DFT results

| Compound | Symmetry | Case | Theory | Remark | Result |
|---|---|---|---|---|---|
| molybdenite (molybdenum(IV) sulfide) | P6$_3$/mmc, no. 194 | Cl$_\text{S}$-Ti$_\text{Mo}$ complex, 2H polytype, at the measured lattice, charge -1, atom: Mo with 5 S at 2.38 to 2.40 Å and 1 Cl at 2.47 Å, 2.5 Å from the defect | HSE06 ΔSCF on r²SCAN geometries | such values missed their lab check, which had only other elements | Mo 3d core-level binding energy shift from the defect-free crystal -0.42 eV |
| tungstenite (tungsten disulphide) | P6$_3$/mmc, no. 194 | C$_\text{S}$-Mo$_\text{W}$ complex, 2H polytype, at the measured lattice, charge 0, atom: Mo with 1 C at 2.02 Å and 5 S at 2.41 to 2.43 Å, part of the defect | r²SCAN ΔSCF | such values missed their lab check, which had only other elements | Mo 3d binding energy minus that of molybdenum substituting for tungsten in charge state 0 -0.17 eV; initial-state contribution to the Mo 3d core-level shift relative to substitutional Mo on the W site in charge state 0 -0.19 eV; final-state component of the Mo 3d CLS (vs. Mo_W with q = 0) 0.02 eV |